* Ca<sub>3</sub>YNi<sub>8</sub> in #8, neutral calcium-on-nickel antisite defect (site 2 of 4), 36-site supercell: HSE06 mean density of states in a window of roughly ±0.4 eV centred on E<sub>F</sub> 0.467 states/eV per atom
* wurtzite-derived Mg<sub>2</sub>PN<sub>3</sub>, niobium on the magnesium site, on 1 of 12 sublattice sites: HSE06 (remark: doubtful: two programs disagree under PBEsol) maximum spin magnetic moment on a single atom 1.445 μB